First-principles data

- La$_2$GaN$_3$ (C2/c, monoclinic): r2SCAN+rVV10 bulk modulus 137 GPa
- Ba$_3$Rh$_2$In$_2$ (Pbcm, orthorhombic): r2SCAN+rVV10 formation energy -0.45 eV per atom
- Sm2MgCu2 (P4/mbm): anisotropic Eliashberg theory in r2SCAN superconducting temperature by anisotropic Eliashberg theory in r2SCAN, with any correction for spin-orbit coupling 1.6 K
- Ni$_3$PtAl$_4$ (P4/mmm, tetragonal), (103) surface plane, non-spin-polarized: r2SCAN work function 4.64 eV
- MnTi$_2$O$_6$ (C2/m, monoclinic): r2SCAN+U density 4.87 g/cm³, energy above competing phases 116 meV/atom
- Ag$_2$CdSiSe$_3$S (Pmn2$_1$, orthorhombic), (120) surface plane: r2SCAN surface energy 0.22 J/m²
- Mo$_3$B (Cmcm, orthorhombic), (131) surface plane: r2SCAN work function 4.24 eV
- Ca$_3$GeO (Pnma, orthorhombic), (001) surface plane: r2SCAN ionization energy 1.94 eV
- LaOSe (Cmce, orthorhombic): r2SCAN with independent particles and HSE06's gap, where absorption reaches 1 per μm (remark: by direct transitions alone, 0.98 eV above the indirect gap) photon energy at which absorption reaches 1 per μm 2.38 eV
- Ni$_6$Zn$_2$C (P4/mmm, tetragonal): r2SCAN (remark: the magnetic order is undecided) largest atomic moment 0.22 μB, magnetisation 0.00 T, size of the spin polarisation at Fermi level 0.00 %, lead of parallel spins over the best other order -3 meV per magnetic atom
- LiAlTiO$_4$ (Imma, orthorhombic): r2SCAN+U+rVV10 lattice thermal conductivity along a at 300 K by the Boltzmann equation in r2SCAN+U 8.36 W/(m K), lattice thermal conductivity along b at 300 K by the Boltzmann equation in r2SCAN+U 13.90 W/(m K), lattice thermal conductivity along c at 300 K by the Boltzmann equation in r2SCAN+U 7.58 W/(m K), share of the heat-carrying phonons' scattering that is by four-phonon collisions at 300 K by the Boltzmann equation in r2SCAN+U 13.3 %, free path beyond which half of the heat is carried at 300 K by the Boltzmann equation in r2SCAN+U 14.9 nm, mean lattice thermal conductivity with one isotope of each element at 300 K by the Boltzmann equation in r2SCAN+U 10.04 W/(m K)
- BaCr2O6 (Cmcm): r2SCAN+U volume 14.4 Å³ per atom
- CaMg$_2$Bi$_2$ (P$\bar{3}$m1, trigonal): r2SCAN+rVV10 density 5.68 g/cm³, energy above competing phases -94 meV/atom, cohesive energy 2.88 eV/atom; vs experiment: density 5.8 g/cm³ (Al2CaSi2 type, direct density measurement)
- magnesium orthogermanate (R$\bar{3}$, rhombohedral): r2SCAN with independent particles and HSE06's gap Abbe number 52.3, spread of the onset of absorption between polarisations 0.50 eV, electronic permittivity by independent particles 2.56, limiting solar efficiency of a film 500 nm thick 0.0 %, absorption coefficient at 589 nm 0.00 per μm
- half-Heusler ZrNiSn (F-43m): r2SCAN+rVV10 with independent particles and HSE06's gap, at long wavelengths long-wave birefringence by independent particles 0.000, long-wave refractive index by independent particles 4.38
- ZrNbRh$_6$ (Fm$\bar{3}$m, cubic): r2SCAN bulk modulus 252 GPa
- Cs2SnTe5 (I4/mcm): r2SCAN+rVV10 lattice thermal conductivity along a at 300 K by the Boltzmann equation in r2SCAN 0.45 W/(m K), lattice thermal conductivity along b at 300 K by the Boltzmann equation in r2SCAN 0.45 W/(m K), lattice thermal conductivity along c at 300 K by the Boltzmann equation in r2SCAN 0.86 W/(m K), free path beyond which half of the heat is carried at 300 K by the Boltzmann equation in r2SCAN 9.6 nm, mean lattice thermal conductivity with one isotope of each element at 300 K by the Boltzmann equation in r2SCAN 0.59 W/(m K), share of the heat-carrying phonons' scattering that is by four-phonon collisions at 300 K by the Boltzmann equation in r2SCAN 12.6 %
- ordered Cd$_{0.2}$Zn$_{0.8}$Se (I$\bar{4}$, tetragonal): r2SCAN shear modulus 26 GPa, Young's modulus 69 GPa
- tin sesquiselenide (P$\bar{3}$m1, trigonal): r2SCAN phonon-limited resistivity at 300 K along the best direction in r2SCAN 105.74 μΩ cm, ratio of the highest to the lowest resistivity by direction in r2SCAN 1.76, phonon-limited resistivity at 77 K by Ziman's formula in r2SCAN 26.56 μΩ cm, rise of the phonon-limited resistivity with temperature at 300 K in r2SCAN 0.342 % per K, Drude lifetime of the electrons at 300 K in r2SCAN 6.0 fs, plasma energy in r2SCAN 2.58 eV
- WRu$_2$ (P2$_1$/m, monoclinic): r2SCAN+rVV10 magnetic moment 0.00 μB per atom
- BaCaZr2O6 (Imm2): G0W0 from r2SCAN (with r2SCAN's spin-orbit coupling added) computed least direct gap by G0W0 with spin-orbit coupling 5.84 eV, computed excess of the least direct gap over the band gap by G0W0 with spin-orbit coupling 0.09 eV
- tetragonal Ruddlesden–Popper La4310: r2SCAN width of the hyperbolic range of photon energy 0.53 eV, chroma C* 12, lightness L* 49, redness a* -11, yellowness b* 4, least plasma energy over polarisations 0.11 eV
- niningerite (magnesium sulfide): Boltzmann equation in r2SCAN share of the lattice thermal conductivity that is tunnelling between modes at 300 K by the Boltzmann equation in r2SCAN 1.19 %, ratio of the best direction's lattice thermal conductivity to the worst's at 300 K by the Boltzmann equation in r2SCAN 1.00, lattice thermal conductivity in its worst direction at 300 K by the Boltzmann equation in r2SCAN 17.02 W/(m K), mean width of the phonons, as a share of their frequency, at 300 K by the Boltzmann equation in r2SCAN 1.33 %, mean lattice thermal conductivity in r2SCAN at 300 K 17.0 W/(m K)
- BeZnSn$_2$Sb$_4$ (I$\bar{4}$, tetragonal): r2SCAN shear modulus 31 GPa, Young's modulus 76 GPa